Computed values

## monoclinic HfO2 in P21/c, interstitial Ir (Ir_i), N↑ − N↓ equivalent to 2 μB at q = +5 and 1 μB at q = +4
HISS results
remark: an unsure charge correction; such values missed their lab check
photoluminescence linewidth at 0 K for recombination of a conduction-band electron with the defect in charge state +5: 0.52 eV

## diamond cubic Si, substitutional Ge dopant neighboring interstitial H (Ge_Si–H_i), N↑ − N↓ equivalent to 0 μB at q = +1 and 1 μB at q = 0
HISS results
remark: one charge is never the lowest (negative U); such values missed their lab check
photoluminescence linewidth at 0 K for recombination of a conduction-band electron with the defect in charge state +1: 0.07 eV
PL FWHM (0 K, hole capture, initial charge 0): 0.10 eV

## low quartz (SiO2), Si-site Be (BeSi), N↑ − N↓ equivalent to 1 μB at q = -1 and 0 μB at q = -2
r²SCAN results
remark: such values missed their lab check
photoluminescence linewidth at 0 K for recombination of a conduction-band electron with the defect in charge state -1: 0.58 eV
PL FWHM (0 K, hole capture, initial charge -2): 0.56 eV

## 4H-SiC, C-site Be (BeC), at a cubic (k) C lattice site, total spin moment 0 μB in the +4 charge state and 1 μB in the +3 charge state
r²SCAN results
remark: it has rearranged away from the named sites; an unsure charge correction; such values missed their lab check
photoluminescence linewidth at 0 K for recombination of a conduction-band electron with the defect in charge state +4: 0.34 eV

## beta-Si3N4 in P63/m, Si-site B neighboring interstitial H (B_Si–H_i), total spin moment of 1 μB in the -1 charge state and 0 μB in the -2 charge state, with a metastable structure in the -1 charge state
HISS results
remark: it has rearranged away from the named sites; one charge is never the lowest (negative U); the pair isn't bound at some charges; such values missed their lab check
photoluminescence linewidth at 0 K for recombination of a conduction-band electron with the defect in charge state -1: 0.73 eV
PL FWHM (0 K, hole capture, initial charge -2): 0.70 eV

## α-GaN, N-site Ge (GeN), N↑ − N↓ equivalent to 1 μB at q = 0 and 0 μB at q = -1
DD-r2SCAN results
remark: such values missed their lab check
photoluminescence linewidth at 0 K for recombination of a conduction-band electron with the defect in charge state 0: 0.41 eV
PL FWHM (0 K, hole capture, initial charge -1): 0.38 eV